Calculated properties

At the PBEsol on HSE06 geometries level, the N-N pair (N$_{\mathrm{O}}$–N$_{\mathrm{O}}$) in α-Al$_{2}$O$_{3}$ [R-3c] (charge +1, spin 1/2, about C1 symmetry, nucleus: Al with 5 O at 1.84 to 1.99 Å and 1 N at 1.93 Å, 1.93 Å from the atom with the most spin) (remark: the sign means little, as η is near 1) shows a quadrupole coupling eQVzz/h of ²⁷Al of -4.86 MHz.
At the hybrid DFT (HSE06) level, N on Al's site in wurtzite AlN [P63mc] (charge -2, spin 1, about Cs symmetry, nucleus: Al with 4 N at 1.81 to 1.96 Å, 2.41 Å from the atom with the most spin) shows a quadrupole coupling eQVzz/h of ²⁷Al of -10.6 MHz, a field-gradient asymmetry η of 0.47, a net spin on the atom (in its Voronoi cell) of 0.015 electrons, a net s spin on the atom (in its PAW sphere) of -0.001 electrons, a net p spin on the atom (in its PAW sphere) of 0.002 electrons and a net d spin on the atom (in its PAW sphere) of 0.004 electrons.